crystal; space group; system; method; remark; result
gaseous PtHMe(cod); -; name: (1,5-cyclooctadiene)hydrido(methyl)platinum; binary-encounter-Bethe (BEB) theory on Hartree-Fock orbitals with an ωB97M-V threshold; not checked against measurements; "peak total electron-impact ionisation cross-section 28.3 Å²; E(σ_max) for electron-impact ionization 75 eV"
bare NiAl(110); -; ordered monolayer of the phosphonic acid C12H27O3P (R-PO(OH)2 → RPO3H* + ½ H2, R = dodecyl), 3.46 molecules per nm², 2 per cell; rev-vdW-DF2; this kind of calculation missed its lab check; monolayer thickness (top atom of the uncoated surface to top atom of the molecules, excluding H) 13.2 Å
pristine (111) facet of Rh; -; ordered monolayer of the thiol C6H5F9S (R-SH → RS* + ½ H2, R = 1H,1H,2H,2H-perfluorohexyl), molecular coverage 3.22 nm⁻², 2 per periodic cell; optB88-vdW on rev-vdW-DF2 geometries; "not checked against measurements; noisy by about 0.05 eV"; φ (uncoated substrate) 5.45 eV
reaction CCCC* → 2 C2* on Sc/Si-terminated ScSi(010) (axes c < a < b); -; -; harmonic transition-state theory on optB88-vdW//rev-vdW-DF2; the same calculation in rev-vdW-DF2 missed its lab check on barriers; "log10 k_fwd (s⁻¹) at 200 °C 3.6; log10 k_fwd (s⁻¹) at 300 °C 5.1; log10 k_fwd (s⁻¹) at 400 °C 6.2; common logarithm of the rate constant of the back reaction in s⁻¹ per site, at 300 °C and unit coverages 2.2"
zinc-blende ZnTe; -; substitutional Mo on the Zn site; DD-RSH-CAM; -; "nearest-neighbour Mo–Te distance, charge state +2 2.63 Å; off-center displacement of Mo (charge state +2) 0.12 Å; nearest-neighbour Mo–Te distance, charge state +1 2.67 Å; off-center displacement of Mo (charge state +1) 0.13 Å; nearest-neighbour Mo–Zn distance, charge state -1 2.71 Å; off-center displacement of Mo (charge state -1) 2.54 Å"
decomposition of SiF4* into SiF3* and F* over Si/Ti-terminated TiSi2(131) in the C54 phase (lattice constants ordered a < b < c); -; -; r²SCAN+rVV10//rev-vdW-DF2; "the same calculation in rev-vdW-DF2 missed its lab check; DFT didn't follow the whole path"; "activation energy from the adsorbed reactant 0.20 eV; energy of the activated complex relative to the reactant in the gas phase -0.45 eV"
RuAl; Pm-3m; In migration by the vacancy mechanism, on Ru's site, paired with a vacancy of Ru, rich limits set by the pure elements or spontaneous vacancies, ignoring other compounds; DFT (r2SCAN); "this method missed its lab check; an upper bound; diffusion in real samples may be far faster"; "activation energy for diffusion including vacancy formation in the ruthenium-rich limit 3.92 eV; activation energy for diffusion including vacancy formation in the aluminum-rich limit 2.50 eV"
XeF2 adsorbed on GaN(0001), with OH on three in four of the top Ga atoms and H2O on the rest; -; coverage 0.95 per nm², intact; HSE06-D3//r²SCAN+rVV10; "not checked against measurements; the slab has an unscreened polarization field; the surface is metastable, as it has a lower form; at best metastable, as a reacted form is lower in r2SCAN+rVV10"; E_ads (negative for stable adsorption) -0.41 eV
pristine aluminum (111) substrate; -; "Ru atom (in O3Ru; bonded to 3 O, and to Al of the surface) of reacted RuO4 (split into O3Ru (on Al) and O (on Al)), adsorbed at an areal density of 0.91/nm²"; RPBE ΔSCF on r²SCAN+rVV10 geometries; "not checked against measurements; other products may be lower; less sure for a transition metal in a compound"; shift in Ru 3d5/2 core ionisation energy (binding energy plus adsorbate-free surface work function) relative to ruthenium attached to 4 O in RuO4 gas -10.52 eV
MnCl2(10-14) surface; -; reaction Mn(NMe3)* + NMe3(g) → Mn(NMe3)2* at a top Mn atom (originally bonded to 5 Cl), surface unit cell of 1.58 nm²; RPBE//r²SCAN+rVV10; "not checked against measurements; a state may be metastable"; reaction energy of the ligand uptake step 0.47 eV
alpha-Al2O3; R-3c, rhombohedral; substitutional Zn on the Al site neighboring an O-site vacancy, charge 0, spin 1/2, about C1 symmetry, nucleus: O with 4 Al at 1.87 to 1.98 Å, 3.9 Å from the atom with the most spin; hybrid DFT (HSE06); -; "isotropic part of the ¹⁷O hyperfine tensor -23.1 MHz; anisotropic ¹⁷O hyperfine coupling constant b (A∥ = a + 2b) -4.57 MHz; ¹⁷O quadrupolar coupling constant CQ 2.61 MHz; η 0.37; net spin within the atom's Voronoi cell 0.038 electrons; atomic s spin population ρs (PAW sphere) 0.003 electrons"
Re; P63/mmc; free-standing 4.02 nm thick (0001) film, 18 atomic layers, 300 K, current along [1-100]; PBEsol on rescaled r²SCAN geometries; "not checked against measurements; a lower magnetic state may have been missed"; "G_ball/W 54.5 G₀/nm; G_ballistic/A 1.06 ×10¹⁵ S/m²; conductance per unit cross section relative to bulk in the ballistic limit 0.913; conductivity relative to bulk at the same constant relaxation time 0.883"
amorphous In-Ga oxide (In:Ga = 1:5); -; "O atom (bonded to 3 Ga; 2.79 Å from the defect) at an O vacancy (charge +2; the missing O was bonded to 3 Ga; nearest metals Ga at 2.1 Å, Ga at 2.5 Å, Ga at 2.8 Å, Ga at 3.1 Å and Ga at 3.2 Å)"; DFT (r2SCAN); "such values missed their lab check; a learned potential made the glass"; "¹⁷O NMR quadrupolar coupling parameter C_Q 5.58 MHz; quadrupole asymmetry parameter η 0.60"
monoclinic HfO2; -; substitutional S on the O site neighboring substitutional S on the O site, charge -1, spin 1/2, on the O site with 3 Hf at a mean 2.08 Å and the O site with 3 Hf at a mean 2.08 Å, about C1 symmetry, nucleus: O with 4 Hf at 2.11 to 2.26 Å, 2.11 Å from the atom with the most spin; hybrid DFT (HSE06); -; "principal component of A(¹⁷O) with the smallest absolute value 1.44 MHz; principal component of A(¹⁷O) with the second-largest magnitude 2.08 MHz; ¹⁷O principal hyperfine coupling constant (largest in magnitude) -18.3 MHz; core correction A1c to the ¹⁷O Fermi-contact hyperfine coupling 4.12 MHz"
calcium- and zirconium-codoped wurtzite AlN, with 16.7% and 16.7% of cation sites occupied, respectively; -; (0001) epitaxial film, biaxial strain of +1%, alloy modelled by one Al32Ca8Zr8N48 SQS, spatially uniform P reversal passing through hexagonal BN-like layers; r²SCAN+rVV10; -; "mean displacement of the anion sublattice relative to the cation sublattice 1.056 Å; path-averaged dynamical charge of the anion -3.06 e"
a-HfO2 on a-Al2O3; -; "Hf atom (bonded to 7 O at 1.99 to 2.43 Å; 2.7 Å from the defect's centre; 1.0 Å into the amorphous HfO2 from the interface) at interstitial H (charge +1; 0.7 Å into the amorphous HfO2 from the interface) in a stack"; r²SCAN ΔSCF on HSE06 geometries; "atoms' shifts narrowly missed their lab check; one small model of the interface; includes a wider rearrangement of the stack; the frozen core made Hf's shifts 21% too large in test molecules"; ΔBE (Hf 4f, same atom, with defect minus without) 0.27 eV
Ir self-diffusion along the coincidence interface of Ir(111) with bcc Ta(110); -; domain matching at 6:5 surface unit cells, 19.5° twist, Ta carrying strains of 0.8% and -1.3%; DFT (PBEsol); "the same calculation in r2SCAN missed its lab check; an idealized interface; metastable, as the host can rebuild around the defect; the defect probably lies lower away from the interface; may depend on the cell's width"; activation energy difference relative to bulk diffusion, along the easiest direction -1.51 eV
Σ9 (114)/[1-10] symmetric tilt grain boundary in face-centred cubic Cu; -; 54-site bicrystal supercell, smallest width 2.5 Å, 12 Å between boundaries, stretched along the boundary normal at 0 K with lateral dimensions fixed, 450 eV energy cutoff; DFT (PBEsol); "not checked against measurements; a lower structure of the boundary may exist; the cell's two boundaries interact"; last normal stress before it first gives way 10.1 GPa
fluorinated wurtzite ZnO(10-10) with 11.9 F per nm²; -; "surface Zn atom (bonded to O and 2 F, and to N of the adsorbate; 0.2 Å below the adsorbate-free surface's top heavy atom) beside intact adsorbed pyridine, adsorbed at an areal density of 0.75/nm²"; HSE06 ΔSCF on r²SCAN+rVV10 geometries; "its lab check passed, but had no case like this; the surface is metastable, as it has a lower form; its calibration, in a metal, may not carry over; a bond of the surface opens"; Zn 2p3/2 core-level binding energy (CLBE, from the surface's pre-adsorption vacuum level, aligned to one measured peak) 1028.56 eV
beta-Si3N4; P63/m; Ti on Si's site next to interstitial H, in its lowest form at each charge; hybrid DFT (HSE06); not checked against measurements; "E(0/1−) - E_VBM 2.99 eV; ∂(ε(0/-1) − E_VBM)/∂P -5 meV/GPa; ∂(E_CBM − ε(0/-1))/∂P 19 meV/GPa"
Si2H6 adsorbed on bare bixbyite-structured Y2O3(111); -; non-dissociative adsorption, θ = 0.52 nm⁻²; r²SCAN+rVV10; "at best metastable, as a reacted form is lower in r2SCAN+rVV10; some Bader basins are ill defined"; Q_Bader(adsorbate), net 0.01 e
amorphous In-Ga oxide (In:Ga = 1:2); -; "Ga atom (with a share of the trapped electrons; neighbours O at 1.87, 1.95 and 1.97 Å; nearest metal Ga at 2.42 Å; 1.6 Å from the defect) at an O vacancy (charge 0; the missing O was bonded to 3 Ga; nearest metals Ga at 1.4 Å, Ga at 1.6 Å, Ga at 2.3 Å, In at 3.2 Å and In at 3.7 Å)"; HSE06 on r²SCAN geometries; "such values missed their lab check; a learned potential made the glass; includes a lasting rearrangement of the glass"; "C_Q(⁷¹Ga) -22.3 MHz; quadrupole asymmetry parameter η 0.83"
HfSiO4; I4_1/amd, tetragonal; substitutional B on the Si site neighboring an O-site vacancy, charge 0, spin 1/2, about Cs symmetry, nucleus: O with 1 Si at 1.63 Å and 2 Hf at 2.10 to 2.26 Å, 2.1 Å from the atom with the most spin; hybrid DFT (HSE06); -; "isotropic part of the ¹⁷O hyperfine tensor -25.2 MHz; anisotropic ¹⁷O hyperfine coupling constant b (A∥ = a + 2b) -1.28 MHz; ¹⁷O quadrupolar coupling constant CQ -2.97 MHz; η 0.83; net spin within the atom's Voronoi cell 0.012 electrons; atomic s spin population ρs (PAW sphere) 0.003 electrons"
Ir(100) with adsorbed cyclo-CCH2CH2CHCHCH2CH2CH; -; -; RPBE//rev-vdW-DF2; "the same calculation in rev-vdW-DF2 missed its lab check; some starts fell apart, so it may be short-lived"; energy of formation from CH4(g) and H2(g) 8.93 eV
pseudomorphic Si0.5Ge0.5 layer on the Si(001) substrate; -; "Ge atom (bonded to 2 Si at 2.40 to 2.65 Å and 2 Ge at 2.45 to 2.51 Å; 2.1 Å from the defect's centre; 4.6 Å into the Si0.5Ge0.5 from the interface) at a Ge vacancy (charge -2; 3.5 Å into the Si0.5Ge0.5 from the interface) in a stack"; HSE06 ΔSCF; "atoms' shifts narrowly missed their lab check; one small model of the interface"; ΔBE(Ge 2p) vs. the interior average of defect-free Si0.5Ge0.5 -0.87 eV
hexagonal AlN (P63mc) with S substituting for 2.78% of the N atoms (1.3×10²¹ cm⁻³); -; neutral dopants repeated periodically, r2SCAN lattice constants of the undoped host, site symmetry m (Cs), SOC neglected; HSE06 on r²SCAN geometries; not checked against measurements; calculated Eg (undoped host) 5.582 eV
Si3H8* + Cl* → SiH3SiH2SiH2* + HCl* on Si-terminated TaSi2(10-12) with a Cl precoverage of 7.9 per nm²; -; 1.53 nm² surface supercell; rev-vdW-DF2; "this method missed its lab check on clean surfaces' barriers; the layer has a lower arrangement that the search missed; the barrier may be too high, as the path starts above the reactants' lowest state; the surface itself rearranges; the layer rearranges into a higher form than its reference, and a lower one may exist; may include a further rebuilding of the surface; the clean surface was searched harder than the layer; it binds differently on the clean surface; the clean surface's value is doubtful"; TS energy shift, covered minus clean surface, gas-referenced 3.27 eV
BaO:Ca (rock salt, 4 Ca_Ba in 16 f.u.); -; single stress-free SQS cell, P1, axes apc ≤ bpc ≤ cpc; DFT-LDA; "the same calculation in r2SCAN+rVV10 missed its lab check; the cell is polar, so this may be a frozen ferroelectric's response"; "ω_soft (E ∥ a) 48 cm^-1; frequency of the b-polarised soft phonon 129 cm^-1; frequency of the c-polarised soft phonon 148 cm^-1; soft-mode fraction of the ionic dielectric constant along a 0.23; soft-mode dielectric strength normalised to the sum over all polar phonons (E ∥ b) 0.35; relative contribution of the soft mode to the lattice dielectric constant along c 0.13"
CuCl2(001) surface; -; top Cu atom (originally bonded to 4 Cl) carrying 2 OH (the surface has 2 Cl fewer), surface unit cell of 1.67 nm²; r²SCAN+rVV10; a lower magnetic state may exist; "Bader charge on Cu 1.12 e; net Bader charge of all ligands -1.13 e; outward relaxation of the Cu atom -0.06 Å; shortest copper–surface bond length 2.30 Å; remaining back-bond count of the Cu atom to the surface 2"
SiHI3* dissociation to SiI3* + H* over Si-terminated HfSi(210) (lattice constants b < c < a); -; -; r²SCAN+rVV10//rev-vdW-DF2; "the same calculation in rev-vdW-DF2 missed its lab check; an adsorbate has partly split; it probably has a faster way to split; only an estimate, as no saddle converged; further bonds break past the saddle"; activation energy from the adsorbed reactant 0.99 eV
phosphorus at the coincidence-lattice interface of iridium (111) with the nitrogen-terminated (0001) face of WC-type TaN; -; 1.02 nm² of interface per solute atom, surface cell ratio 16:13, relative rotation 13.9°, residual TaN strain 2.7% / 2.7%; DFT (r2SCAN); "this method missed its lab check; an idealized interface, with no sites tried inside the TaN; the fracture surfaces are metastable"; "Rice-Wang change in work of separation per solute atom, solute on the Ir fracture surface (negative if embrittling) -0.94 eV; ΔW_sep (solute on the Ir fracture surface) -0.15 J/m2"
MgZnSe2; P-4m2; interstitial B, an ordered alloy; DD-RSH-CAM; "a lower state may be missing; this method missed its lab check"; "E(3+/1+) - E_VBM 1.62 eV; E_CBM - E(3+/1+) 2.13 eV; E(1+/0) - E_VBM 2.66 eV; E_CBM - E(1+/0) 1.09 eV; E(0/1−) - E_VBM 2.99 eV; E_CBM - E(0/1−) 0.76 eV"